First-principles data

Compound  Space group  System  Theory  Remark  Result
m-ZrO2 (-111) slab in vacuum (P21/c, 5 cation layers)  -  with 5 H2O taken up on each face per 44 Å² cell  r2SCAN+rVV10  not checked against measurements; some molecules are loosely bound and turn easily; sensitive to the arrangement of H; the k-mesh can miss a band edge  IP (average of both sides) 5.75 eV; average electron affinity (EA) of the top and bottom surfaces 1.53 eV; calculated band gap (counting any surface states) 4.2 eV
the gas-phase dissociative electron attachment e⁻ + MoCp2(OH)2 → MoCp(OH)2 + Cp⁻  -  -  B2GP-PLYP-D3(BJ)//ωB97X-D3(BJ)  not checked against measurements; a ground state's spin is unsure  minimum energy thermochemically required for the reaction at 0 K 1.00 eV
formation of MoO2(SiH2I)I from MoO2I2 and SiH2 via gas-phase insertion  -  -  ωB97M-V//ωB97X-D3(BJ)  this method missed its lab check on transition metals' reaction enthalpies; a species has a lower, rearranged form; the bond is only partly broken in the product  H(products) − H(reactants) at 298 K -189.9 kJ/mol; ΔG of reaction at 100 °C and 1 bar -130.6 kJ/mol; ΔG of reaction at 200 °C and 1 bar -114.3 kJ/mol; ΔG of reaction at 300 °C and 1 bar -98.2 kJ/mol; ΔG of reaction at 400 °C and 1 bar -82.2 kJ/mol
amorphous In-Ga-Zn-O (In:Ga:Zn = 1:1:4)  -  Ga atom (bonded to 4 O; 3.22 Å from the defect) at an O vacancy (charge +2; the missing O was bonded to 2 Ga and 1 Zn; nearest metals Zn at 2.6 Å, Ga at 3.0 Å, Zn at 3.1 Å, Ga at 3.1 Å and In at 3.1 Å)  r2SCAN  not checked against measurements; a learned potential made the glass; includes a lasting rearrangement of the glass; without the cell's charged background, about 0.2 eV higher per unit of positive charge; with the core hole its sign may differ  initial-state Ga 1s core-level binding energy shift relative to the Ga average in the defect-free film 0.04 eV; defect-induced initial-state shift in the Ga 1s binding energy of the same atom -0.04 eV
ScAl3  Pm-3m, #221  freestanding 0.72-nm-thick (110)-oriented thin film, 5 atomic layers, both faces Al-terminated, with 4.2 Cl atoms/nm² adsorbed in an ordered layer on the top face, 300 K, current along [1-10]  PBEsol on rescaled r2SCAN geometries  not checked against measurements  Sharvin conductance per unit width 4.64 G₀/nm; area-specific ballistic conductance G_bal/A 0.499 ×10¹⁵ S/m²; per-area ballistic conductance ratio (G/A)/(G/A)_bulk 0.867; electrical conductivity normalized to the bulk value for the same constant relaxation time 0.574; ballistic conductance relative to the clean film along the same crystal direction 0.757
Pca2₁ Hf0.5Zr0.5O2 with 6.25% Gd on cation sites, compensated by vacancies on 1.56% of O sites  -  (001) film at +3% biaxial strain, one quasi-random Hf15Zr15Gd2O63 cell  LDA  not checked against measurements  mean strain-clamped static permittivity, electronic plus ionic 26.4; εzz^S (static, z along the film normal) 27.0; average ion-clamped dielectric constant ε∞ 5.26; κ along the long axis a (static, fixed strain) 22.1; constant-strain static dielectric constant, b-axis component 30.2; low-frequency dielectric constant along [001], the polar axis, at constant strain 27.0
ZrCu2P2  P-3m1  r2SCAN structure  PBEsol + Boltzmann transport with a constant mean free path  the same calculation in r2SCAN missed its lab check; the mean Hall coefficient's sign depends on the scattering that is assumed  ordinary Hall coefficient for B ∥ a and ωcτ ≪ 1 at 295 K (RH < 0 for electrons) -7.99 ×10⁻¹⁰ m³/C; low-field ordinary RH (295 K, H ∥ c) 15.9 ×10⁻¹⁰ m³/C; orientationally averaged weak-field ordinary Hall coefficient at 295 K -0.013 ×10⁻¹⁰ m³/C
HfO2 (polar orthorhombic, No. 29) doped with Al and Ta on 3.12% and 3.12% of the cation sites respectively  -  stress-free, one quasi-random Hf30AlTaO64 cell  LDA  not checked against measurements  unit-cell edge length a 5.178 Å; unit-cell dimension along the b axis 4.961 Å; lattice constant c 4.986 Å
TiN  Fm-3m, #225  in compression along [111], other stresses relaxed  PBEsol  -  compressive load per unit instantaneous area at 0.8% axial shortening 3.56 GPa; compressive load per unit instantaneous area at 2% axial shortening 8.90 GPa; compressive load per unit instantaneous area at 4% axial shortening 17.7 GPa; compressive load per unit instantaneous area at 6% axial shortening 26.2 GPa; compressive load per unit instantaneous area at 8% axial shortening 35.0 GPa; compressive load per unit instantaneous area at 10% axial shortening 44.2 GPa
Rh(acac)3(ad) + O(ad) → Rh(CH3C(O)CHC(CH2)O)(acac)2(ad) + OH(ad) at the rhodium (111) surface  -  acac: acetylacetonate  optB88-vdW//rev-vdW-DF2  this method puts whole depositions too far uphill  ΔE of reaction with adsorbates at infinite separation -0.79 eV
chlorine–potassium neutral-atom pair in isolation  -  lowest electronic state found, head-on collision, by centre-of-mass energy  scalar-relativistic LDA  not checked against measurements  turning-point distance for a collision energy of 1 eV 1.799 Å; turning-point distance for a collision energy of 3 eV 1.720 Å; turning-point distance for a collision energy of 10 eV 1.537 Å; turning-point distance for a collision energy of 30 eV 1.256 Å; turning-point distance for a collision energy of 100 eV 0.960 Å; turning-point distance for a collision energy of 300 eV 0.706 Å
zinc-blende CdS  F-43m, #216  Zr_{Cd} center, in the growth that favours it most, with chemical potentials relative to the elements of -2.26 eV for Zr and 0 eV for Cd  r2SCAN with HSE06 band edges + a polaron self-interaction correction  not checked against measurements  formation energy E_f of the defect with charge +1 for a Fermi level at the top of the valence band -0.35 eV